Compound & Case & Method & Remark & Result \\
\hline
a free-standing (100) film of 6 cation layers cut from antipolar orthorhombic (Pbca) ZrO2 & indexed on a 10.1 × 5.3 × 5.1 Å cell, with 2 HCl taken up on each face per 27 Å² cell & r2SCAN+rVV10 & not checked against measurements & cation Bader charge averaged over cation layer 1 on both sides (layer 1 = outermost) 2.63 e; cation Bader charge averaged over cation layer 2 on both sides (layer 1 = outermost) 2.68 e; cation Bader charge averaged over cation layer 3 on both sides (layer 1 = outermost) 2.68 e \\
a free-standing (010) film of 6 cation layers cut from polar orthorhombic (Pca21) Hf0.5Zr0.5O2 & polar axis c, Hf and Zr in alternate planes, with 3 H2O taken up on each face per 27 Å² cell & r2SCAN+rVV10 & not checked against measurements & cation Bader charge averaged over cation layer 1 on both sides (layer 1 = outermost) 2.68 e; cation Bader charge averaged over cation layer 2 on both sides (layer 1 = outermost) 2.67 e; cation Bader charge averaged over cation layer 3 on both sides (layer 1 = outermost) 2.67 e \\
free-standing (211) slab of antipolar orthorhombic (Pbca) HfO$_2$ with 3 cation layers & indexed on a 10.0 × 5.2 × 5.0 Å cell, bare & r2SCAN+rVV10 & not checked against measurements & cation Bader charge averaged over cation layer 1 on both sides (layer 1 = outermost) 2.63 e; cation Bader charge averaged over cation layer 2 on both sides (layer 1 = outermost) 2.66 e \\
free-standing rs-MgO(110) (bulk space group Fm-3m, thickness of 10 cation layers) & 2×2 cell, with 1 NH3 taken up on each face per 50 Å² cell & r2SCAN+rVV10 & not checked against measurements & cation Bader charge averaged over cation layer 1 on both sides (layer 1 = outermost) 1.65 e; cation Bader charge averaged over cation layer 2 on both sides (layer 1 = outermost) 1.66 e; cation Bader charge averaged over cation layer 3 on both sides (layer 1 = outermost) 1.67 e; cation Bader charge averaged over cation layer 4 on both sides (layer 1 = outermost) 1.67 e; cation Bader charge averaged over cation layer 5 on both sides (layer 1 = outermost) 1.67 e \\